Calculated properties

[DFT (r2SCAN)] tetragonal CaHfBi (space group P4/nmm, #129): density = 8.66 g/cm3, formation energy with respect to competing phases = 75 meV per atom, cohesive energy E_c = 4.16 eV/atom, density of states at the Fermi energy = 0.29 per eV per atom
[DFT (r2SCAN)] rhombohedral Li9Cu5Si5 (space group R3m, #160): density = 3.73 g/cm3, formation energy with respect to competing phases = 20 meV per atom, cohesive energy E_c = 3.26 eV/atom, density of states at the Fermi energy = 0.23 per eV per atom
[DFT (r2SCAN)] LiGeI3 (space group Cm): density = 4.49 g/cm3, formation energy with respect to competing phases = 37 meV per atom, cohesive energy E_c = 2.55 eV/atom
[r2SCAN+rVV10] monoclinic Bi(BF4)F2 (space group P21, #4): density = 5.50 g/cm3, formation energy with respect to competing phases = -1 meV per atom, cohesive energy E_c = 4.64 eV/atom